Calculated properties

compound	space group	case	theory	calculated band gap [eV]
KC2N5H4O6	P1	-	HSE06+D3	4.00
SrCaHgP2	Cmc21	(110) surface, 12.3 Å film	sX-LDA	1.00